DFT results

Calculations on Y₂Zn₃ (Cmcm, #63) with r²SCAN yield an elastic modulus c44 of 51.9 GPa, an elastic modulus c55 of 48.5 GPa and an elastic modulus c66 of 34.6 GPa. With r²SCAN, we obtain for SnSiP₃ (Pnma, #62) an elastic modulus c11 of 123 GPa, an elastic modulus c12 of 27.3 GPa, an elastic modulus c13 of 24.4 GPa, an elastic modulus c22 of 184 GPa, an elastic modulus c23 of 33.6 GPa and an elastic modulus c33 of 104 GPa. Calculations on YPdAuSn (F-43m, #216) with r²SCAN yield an elastic modulus c11 of 118 GPa, an elastic modulus c12 of 104 GPa and an elastic modulus c44 of 29.6 GPa. Calculations on vanadium trioxide (V₂O₃) (P-1, #2) with r2SCAN+U yield an elastic modulus c24 of 35.2 GPa, an elastic modulus c25 of 8.3 GPa, an elastic modulus c26 of -4.7 GPa, an elastic modulus c34 of -22.1 GPa, an elastic modulus c35 of 15.2 GPa and an elastic modulus c36 of 8.3 GPa. With r²SCAN, we obtain for LaRhSn (P-62m, #189) an elastic modulus c11 of 132 GPa, an elastic modulus c12 of 81.0 GPa, an elastic modulus c13 of 79.1 GPa, an elastic modulus c33 of 158 GPa and an elastic modulus c44 of 42.7 GPa. With r²SCAN, we obtain for La₂PtGe₂ (C2/m, #12) an elastic modulus c44 of 47.8 GPa, an elastic modulus c55 of 40.8 GPa, an elastic modulus c66 of 33.3 GPa, an elastic modulus c15 of -8.3 GPa, an elastic modulus c25 of -10.4 GPa and an elastic modulus c35 of -21.2 GPa. With r²SCAN, we obtain for HfZrAl₂ (P4/mmm, #123) an elastic modulus c11 of 179 GPa, an elastic modulus c12 of 86.2 GPa, an elastic modulus c13 of 82.5 GPa, an elastic modulus c33 of 160 GPa, an elastic modulus c44 of 107 GPa and an elastic modulus c66 of 53.4 GPa. With r²SCAN, we obtain for BaTaVO₆ (P3, #143) an elastic modulus c15 of 19.2 GPa. Calculations on MgFeIn₄ (Pmma, #51) with r²SCAN yield an elastic modulus c11 of 79.0 GPa, an elastic modulus c12 of 42.5 GPa, an elastic modulus c13 of 42.6 GPa, an elastic modulus c22 of 52.9 GPa, an elastic modulus c23 of 53.2 GPa and an elastic modulus c33 of 84.5 GPa. With r²SCAN, we obtain for GdCuAl₃ (I4mm, #107) an elastic modulus c11 of 160 GPa, an elastic modulus c12 of 45.0 GPa, an elastic modulus c13 of 71.8 GPa, an elastic modulus c33 of 134 GPa, an elastic modulus c44 of 66.0 GPa and an elastic modulus c66 of 66.8 GPa. Calculations on Ta₅Nb₅Si₆ (Cm, #8) with r²SCAN yield an elastic modulus c44 of 95.7 GPa, an elastic modulus c55 of 138 GPa, an elastic modulus c66 of 94.5 GPa, an elastic modulus c15 of 0.7 GPa, an elastic modulus c25 of 0.2 GPa and an elastic modulus c35 of 1.2 GPa. Calculations on niobium pentachloride (NbCl₅) (P2₁/c, #14) with r2SCAN+rVV10 yield an elastic modulus c11 of 20.2 GPa, an elastic modulus c12 of 9.1 GPa, an elastic modulus c13 of 7.1 GPa, an elastic modulus c22 of 18.8 GPa, an elastic modulus c23 of 9.4 GPa and an elastic modulus c33 of 20.9 GPa. Calculations on BiZnFeO5 (P21/c) with r2SCAN+U yield an elastic modulus c44 of 42.4 GPa, an elastic modulus c55 of 34.4 GPa, an elastic modulus c66 of 25.3 GPa, an elastic modulus c15 of 8.4 GPa, an elastic modulus c25 of -18.3 GPa and an elastic modulus c35 of -22.9 GPa. Calculations on InTiVF₆ (C2/c, #15) with r2SCAN+U yield an elastic modulus c46 of 0.6 GPa. With r²SCAN, we obtain for Hf₂Nb₂In (I4/mmm, #139) an elastic modulus c11 of 197 GPa, an elastic modulus c12 of 85.8 GPa, an elastic modulus c13 of 104 GPa, an elastic modulus c33 of 161 GPa, an elastic modulus c44 of 58.2 GPa and an elastic modulus c66 of 61.4 GPa. With r²SCAN, we obtain for YNbFe₄ (F-43m, #216) an elastic modulus c11 of 198 GPa, an elastic modulus c12 of 78.7 GPa and an elastic modulus c44 of 76.9 GPa.